W bulk crystal (Im-3m), etch reaction W(s) + 5 CO(g) → W(CO)5(g); RPBE//r2SCAN+rVV10 (remark: not checked against measurements); net reaction energy per atom removed: -2.63 eV
α-Al2O3 (R-3c), Ca on Al's site next to Si on Al's site, charge +1, spin 1/2, about C1 symmetry, nucleus: Ca with 6 O at 2.06 to 2.36 Å, part of the defect, 4.07 Å from the atom with the most spin; HSE06 (remark: the isotropic part lacks core polarization); isotropic ⁴³Ca hyperfine coupling a: -12.1 MHz; anisotropic ⁴³Ca hyperfine constant b (A∥ = a + 2b): -3.48 MHz
zinc-blende AlAs, C-on-As substitution, defect charge -1, local symmetry Td; RPBE at r2SCAN's lattice; mean C–Al distance over 4 neighbors of the defect C atom in a 64-site cell with one k-point: 2.023 Å
fluorine-terminated m-HfO₂(-111) with a F surface density of 18.3 nm⁻², reaction Hf* + 4 F* + 4 NH3(g) → Hf vacancy + Hf(NH2)4(g) + 4 HF(g) at a top Hf atom (originally bonded to 6 F; already out on the surface, 6.3 Å from its lattice site), on a reconstructed surface, cell area 1.31 nm²; ωB97M-V//r2SCAN+rVV10 (remark: r2SCAN+rVV10 missed its lab check on which materials etch; the surface has many rebuilt forms, and lower ones may exist; the surface is metastable, as it has a lower form); net reaction energy per atom removed: 7.42 eV
Si-I, Au on a lattice site paired with Cr at an interstitial site, charge -1, spin 2, about Cs symmetry, nucleus: Si with 4 Si at 2.36 Å, 6.08 Å from the atom with the most spin, mean of 2 alike; r2SCAN on HSE06 geometries (remark: sensitive to the k-mesh); ∫(ρ↑ − ρ↓) dV over the atom's Voronoi cell: -0.020 electrons
wurtzite GaN (P6₃mc), vacancy on the Ga sublattice, total magnetization (μB): 2 for q = -1, 1 for q = -2; r²SCAN (remark: the carrier moves to other atoms on the way, and a lower barrier may exist; such barriers missed their lab check, and real ones can be far lower); electron capture barrier E_b (classical, CCD, initial charge state q = -1): 0.56 eV; Marcus barrier for electron capture in charge state -1: 0.33 eV
atomic F on the Ni-terminated δ-Ni2Si(100) surface, lattice parameters ordered b < a < c, 1.9 atoms nm⁻² F, most stable position; rev-vdW-DF2; maximum displacement of the host atoms: 0.17 Å; host-lattice strain energy: 0.13 eV
bare Ni(111) substrate, ordered monolayer of the carboxylic acid C9H18O2 (R-COOH → RCOO* + ½ H2, R = octyl), grafting density 3.85 molecules/nm², 1 per simulation cell; BEEF-vdW on rev-vdW-DF2 geometries (remark: not checked against measurements); monolayer formation energy per molecule from the uncoated substrate and the vapor (negative values favorable): -1.19 eV; substrate workfunction (WF) before SAM deposition: 5.28 eV
amorphous mixed oxide of indium, gallium and zinc in the atomic proportions 5:1:6, O atom (bonded to 4 In at 2.11 to 2.39 Å), no defects, quench #6; LAK on r2SCAN geometries (remark: such values missed their lab check; a learned potential made the glass); nuclear quadrupole coupling constant C_Q of ¹⁷O: -3.12 MHz
HF adsorbed on Si-terminated Mo3Si(110) precovered with 8.9 F per nm², 1.35 nm² cell; r2SCAN+rVV10//rev-vdW-DF2 (remark: the same calculation in rev-vdW-DF2 missed its lab check on clean surfaces; the surface itself rearranges; it binds differently on the clean surface); shift in adsorption energy vs. the clean surface (positive if weaker): -0.75 eV
copper substituted for nickel at the (111) twin boundary in MnP-structured NiSi, Ni substitutional site, 1.6 Å off the boundary plane, 1 solute/1.14 nm²; r²SCAN (remark: not checked against measurements); solute segregation energy, referenced to a substitutional site in bulk NiSi (negative values favour segregation): -0.54 eV
ferroelectric orthorhombic HfO₂, Ti-on-Hf substitution paired with a Zr-on-Hf substitution, charge -1, spin 1/2, about C1 symmetry, nucleus: Hf with 7 O at 2.05 to 2.29 Å, 3.37 Å from the atom with the most spin; HSE06 (remark: hardly checked against measurements for such a metal; the electron may be partly the host's own; the isotropic part lacks core polarization); isotropic hyperfine coupling constant of ¹⁷⁷Hf: 7.23 MHz; axial part (A∥ − A_iso)/2 of the ¹⁷⁷Hf hyperfine tensor: -0.20 MHz
Mo diffusion along the coincidence interface of Rh(111) with O-terminated α-quartz SiO2(0001), matched at 13:4 surface cells, rotated by 13.9°, SiO2 strained by -1.5% and -1.5%; RPBE (remark: the same calculation in r2SCAN missed its lab check; an idealized interface; metastable, as the host can rebuild around the defect; not relaxed in its magnetic state); molybdenum interstitial or interstitialcy migration barrier in the [-101] direction: 2.04 eV; molybdenum interstitial or interstitialcy migration barrier in the [1-21] direction: 2.04 eV
H_i in the interfacial region of GeO₂ on Ge(111), 2.2 Å deep in the amorphous GeO₂ measured from interface #1, number of O bonds 1 for charge +1 e and 1 for charge -1 e; r²SCAN (remark: one site in one model; one charge is only metastable; the H stays a proton, with its electrons on the stack's own atoms; the same calculation in HSE06 missed its lab check); defect level (+1/0) above E_V of germanium: 0.52 eV; defect level (+1/-1) above E_V of germanium: 0.41 eV; defect level (0/-1) above E_V of germanium: 0.30 eV
Ga7AlAs8 (F-43m), Pt on Al's site, an ordered alloy; DD-RSH-CAM; Pt–As nearest-neighbour bond length for charge -2: 2.41 Å; platinum displacement from the lattice site in the -2 charge state: 0.10 Å
the gas-phase dissociative electron attachment e⁻ + Ga(SMe)3 → Ga(SMe)2⁻ + SMe; CCSD(T)//ωB97X-D3(BJ) (remark: not checked against measurements); 0 K thermochemical threshold energy: 1.13 eV
a shorted capacitor of polar (Pca21) HfO2 (001) between W(110) electrodes, 8 cation planes thick, bcc W strained to fit the film, abrupt single-domain model, polarization counted from cubic fluorite, polarized from bottom to top, with one O moved from the film's outermost layer into the electrode at the top interface, one per 79 Å², neutral cell, planes counted from the interface that the polarization points away from; r2SCAN+rVV10 (remark: not checked against measurements); electronic density of states D(E_F) in cation layer 7: 0.0086 per eV per cation; electronic density of states D(E_F) in cation layer 8: 0.20 per eV per cation
hcp Co (P63/mmc), Pt on Co's site next to a vacancy of Co, in the lowest form on its migration path; RPBE (remark: a rival form or path lies close; this method missed its lab check); Ω_rel: 2.5 Å³
[VO(C₃H₂O₄)(H₂O)₃] in water, octahedral, doublet, ligand bound by 2 carboxyl O; ligand, in any protonation state: malonate; ωB97M-V/SMD//B3LYP-D4 with 12 explicit outer waters; net intrinsic atomic orbital charge of the outer-sphere water molecules: 0.16 e
amorphous mixed oxide of indium, gallium and zinc in the atomic proportions 2:3:1, Ga atom (with a share of the trapped electrons; neighbours O at 1.92, 1.92 and 1.93 Å; nearest metal Zn at 2.54 Å; 1.42 Å from the defect) at an O vacancy with one H 2.5 Å away (charge -1; as H on metal; the missing O was bonded to 2 Ga and 1 Zn; the metals nearest to the vacant site are Ga at 1.4 Å, Zn at 1.6 Å, Ga at 2.9 Å, Ga at 3.4 Å and Zn at 3.4 Å); r2SCAN ΔSCF (remark: not checked against measurements; a learned potential made the glass; metals trap two of the electrons, and in HSE06 such forms are almost never as stable as charge +1; without the cell's charged background, about 0.2 eV higher per unit of positive charge); ΔBE(Ga 2p) relative to the Ga mean in the defect-free film: -0.72 eV
bare Ru(0001), C atom (bonded to 3 H and C; one of 8 alike) of intact adsorbed Hf(OiPr)4, coverage 0.63 per nm²; r2SCAN on r2SCAN+rVV10 geometries; ground-state Bader charge of C: -0.02 e; net Bader charge of the core-ionized carbon atom, core-hole charge included: -1.11 e; gain in QTAIM electron population of the adsorbate due to the core hole (exaggerates the charge transfer): 0.45; initial-state ΔBE(C 1s) range across like atoms (max − min): 0.74 eV
clean AlSb(110) surface, reaction P2(g) → P2* (adsorption of a growth species), 1.61 nm² supercell; ωB97M-V//r2SCAN+rVV10 (remark: not checked against measurements; includes a rearrangement of the surface); adsorption energy E(surface + adsorbate) − E(surface) − E(free adsorbate): -0.84 eV
alpha-quartz SiO₂ (P3₂21), Ga-on-Si substitution paired with a Ga-on-Si substitution, ground-state configuration in each charge state; DD-r2SCAN (remark: not checked against measurements); relaxation volume in charge state 0: 22.6 Å³; strain derivative of the formation energy in charge state 0 under tensile biaxial strain in the (001) plane: -143 meV/%; lowest slope of formation energy vs. tensile strain among defect orientations, uniaxial stress along [100], charge 0: -88 meV/%; highest slope of formation energy vs. tensile strain among defect orientations, uniaxial stress along [100], charge 0: -14 meV/%
H_i in a-In-Si-O (In:Si = 5:1), 155-atom supercell, sample 6; HISS + transition-state theory with r2SCAN prefactors (remark: a learned potential made the glass; the activation energy is too high, to judge by measurements on In-Ga-Zn oxides); base-10 logarithm of the defect diffusivity in cm²/s at 100 °C in the +1 charge state: -23.9; base-10 logarithm of the defect diffusivity in cm²/s at 200 °C in the +1 charge state: -19.4; base-10 logarithm of the defect diffusivity in cm²/s at 300 °C in the +1 charge state: -16.3; base-10 logarithm of the defect diffusivity in cm²/s at 400 °C in the +1 charge state: -14.1
Ga replacing Hf near the interface of an amorphous HfO₂ layer on amorphous InGaZnO₄, z = 2.0 Å into a-HfO₂ (z = 0 at interface 2), bonding neighbors: 6 O; TASK (remark: one site in one model; the glass itself may hold the carrier; involves a charge at which the stack's own anions bond to each other; not converged with the cell's size; the same calculation in HSE06 missed its lab check); ε(+1/-1) − E_VBM, a-InGaZnO₄: 0.38 eV
adsorbate-free Al(111), surface Al atom (bonded to 9 Al, and to W of the adsorbate; 0.1 Å below the adsorbate-free surface's top heavy atom) beside the adsorbed product of the step WF5* → WF4* + F* (earlier: WF6 dissociates at its bond to F), coverage 0.91 × 10¹⁴ cm⁻²; PBEsol ΔSCF on r2SCAN+rVV10 geometries (remark: its lab check passed, but had no case like this; not fully relaxed in its magnetic state; may be in another magnetic state; the product may have lower forms); BE(Al 2p3/2) relative to the Fermi edge with single-line experimental calibration: 72.46 eV; Al 2p3/2 chemical shift referenced to the substrate's own Al 2p3/2 line: -0.18 eV
gaseous Ir(Me-amd), name: (N,N'-dimethylacetamidinato)iridium; binary-encounter-Bethe (BEB) theory on G0W0 levels//ωB97X-D3(BJ) (remark: not checked against measurements); maximum total electron ionization cross section σ_max: 27.2 Å²; electron energy at the ionization cross section maximum: 67 eV
RhAl (Pm-3m), In on Rh's site, rich limits set by the pure elements or spontaneous vacancies, ignoring other compounds; r²SCAN (remark: not checked against measurements; may not be converged with the cell's size); solution energy of In under Rh-rich conditions, relative to bulk In: 4.32 eV; solution energy of In under Al-rich conditions, relative to bulk In: 2.54 eV
amorphous InGaZnO₄ bearing 6.9 OH groups per square nanometer, surface Zn atom (bonded to 4 O; 2.6 Å below the adsorbate-free surface's top heavy atom) beside the adsorbed product of the step O-H* + O-AlEt2* → (O)2AlEt* + C2H6 (earlier: AlEt3 monomer binds at O-H and loses Et as C2H6), coverage 0.86 × 10¹⁴ cm⁻²; r2SCAN+rVV10 (remark: one small patch, and a learned potential made the glass; the surface is metastable, as it has a lower form; the product may have lower forms); shortest Zn–O bond length: 1.89 Å; d_max(Zn–O): 2.04 Å
2H-MoS2 (P63/mmc), C on S's site next to W on Mo's site, 2H polytype, at the measured lattice, charge 0, Cs symmetry, local vibrational mode: the highest of 3, mainly a stretch of W-C; HSE06; harmonic vibrational frequency: 663 cm-1
adsorbate-free Cu(111), surface Cu atom (bonded to 9 Cu, and to Si of the adsorbate; 0.1 Å above the adsorbate-free surface's top heavy atom) beside the adsorbed product of the step SiH2* → SiH* + H* (earlier: SiH4 dissociates at its bond to H, then the fragment gives H to the face), coverage 1.14 × 10¹⁴ cm⁻²; r2SCAN ΔSCF on r2SCAN+rVV10 geometries (remark: its lab check passed, but had no case like this; the product may have lower forms); BE(Cu 2p3/2) relative to the Fermi edge with single-line experimental calibration: 932.69 eV; Cu 2p3/2 chemical shift referenced to the substrate's own Cu 2p3/2 line: -0.11 eV; Cu 2p3/2 core-level shift excluding final-state screening, relative to the same line of the substrate: -0.10 eV; relaxation contribution to the Cu 2p3/2 chemical shift with respect to the substrate peak: -0.01 eV
Mo grown on Mo(321) by thermal ALD from bis(ethylbenzene)molybdenum followed by O₂ and then H₂, doses: 10 Pa for 2 s then 100 Pa for 10 s then 100 Pa for 10 s, with 5 s purges, PhEt: ethylbenzene; a mean-field microkinetic model on r2SCAN+rVV10//rev-vdW-DF2 (worse than guessing on published processes) (remark: this model missed its lab check; every site acts as a step edge in the model; the precursor already loosens a ligand as it lands; the model has no sink for the precursor's carbon, so any that stays limits growth; no sign that the precursor is stable; saturation is unsure, as dense layers rebuild the surface); upper edge of the ALD window within the scanned range of 50 to 400 °C: 400 °C